Task: estimate the N12 result for EuIn₂ (space group #74) (remark: doubtful: it includes the strain energy of another functional's geometry).
Answer: ΔH_f -0.4 eV atom⁻¹

Task: estimate the MS-PBEl result for BaAuGa (space group #62) (remark: doubtful: it includes the strain energy of another functional's geometry).
Answer: ΔH_f -0.6 eV atom⁻¹

Task: estimate the MACE-MPA-0 (machine-learned potential) result for Cu₄Al₃Sn₃ (space group #156).
Answer: ΔH_f 0.0 eV atom⁻¹

Q: What does PET-OMAD-S+D3(BJ) (machine-learned potential) give for Ba₂Sr₂SiGeS₈ (space group #6)?
A: The ΔH_f is -1.7 eV atom⁻¹.

Q: What does PET-OMat-S (machine-learned potential) give for Na₂LiSbSe₄ (space group #82)?
A: The ΔH_f is -0.7 eV atom⁻¹.

Q: What does DFT (LDA) give for Nb₂Cr₃N₅ (space group #187) (remark: doubtful: it includes the strain energy of another functional's geometry)?
A: The ΔH_f is -1.2 eV atom⁻¹.

Task: estimate the optB86b-vdW result for Cr₅Rh (space group #123) (remark: doubtful: it includes the strain energy of another functional's geometry).
Answer: ΔH_f 0.1 eV atom⁻¹

Q: What does vdW-DF-C09 give for Ag₅Se₂Cl (space group #12) (remark: doubtful: it includes the strain energy of another functional's geometry)?
A: The ΔH_f is -0.1 eV atom⁻¹.

Q: What does hybrid DFT (HSE06) give for PtAuPb₂ (space group #51) (remark: doubtful: it includes the strain energy of another functional's geometry)?
A: The ΔH_f is -0.2 eV atom⁻¹.

Task: estimate the DFT (r2SCAN) result for Cs₂ZnClI₃ (space group #71).
Answer: ΔH_f -1.5 eV atom⁻¹

Q: What does BEEF-vdW give for BaMgO2 (space group P4/nmm)?
A: The ΔH_f is -2.7 eV atom⁻¹.

Task: estimate the MACE-MPA-0 (machine-learned potential) result for Ga₃Al₂N₂Sb₃ (space group #119) (remark: doubtful: it relaxed to a cell whose proportions differ from the given one's by over 8%).
Answer: ΔH_f -0.2 eV atom⁻¹

Q: What does PET-OMAD-S (machine-learned potential) give for Pt₂CuZn (space group #139)?
A: The ΔH_f is -0.4 eV atom⁻¹.

Task: estimate the DFT (LDA) result for Mn5Co (space group Cmmm) (remark: doubtful).
Answer: ΔH_f 0.0 eV atom⁻¹

Q: What does PET-OMat-S (machine-learned potential) give for Nb4TaC5 (space group I4/m)?
A: The ΔH_f is -0.5 eV atom⁻¹.

Q: What does PET-OMAD-S (machine-learned potential) give for Al5P2As2Sb (space group R3m)?
A: The ΔH_f is -0.4 eV atom⁻¹.

Task: estimate the DFT (PBEsol) result for MgGeTe₂ (space group #123).
Answer: ΔH_f -0.5 eV atom⁻¹

Q: What does SevenNet-0 (machine-learned potential) give for In₃AlP₂As₂ (space group #8)?
A: The ΔH_f is -0.3 eV atom⁻¹.

Task: estimate the MACE-MPA-0 (machine-learned potential) result for Cd₅OTe₄ (space group #119).
Answer: ΔH_f -0.5 eV atom⁻¹

Task: estimate the PET-MAD-S 1.6 (machine-learned potential) result for Au₅ScS₄ (space group #2).
Answer: ΔH_f -0.5 eV atom⁻¹

Task: estimate the PBEsol+SOC result for WGaCl₆ (space group #216).
Answer: ΔH_f -0.8 eV atom⁻¹

Q: What does r2SCAN+SOC give for Sr4In2Hg6Sn3Ge5 (space group Fmm2) (remark: doubtful: it includes the strain energy of another functional's geometry)?
A: The ΔH_f is -0.3 eV atom⁻¹.

Q: What does DFT (r2SCAN) give for TiV₂NiSi₂ (space group #166)?
A: The ΔH_f is -0.1 eV atom⁻¹.

Q: What does MACE-MPA-0 (machine-learned potential) give for Cd3MgO4 (space group Cmmm)?
A: The ΔH_f is -1.5 eV atom⁻¹.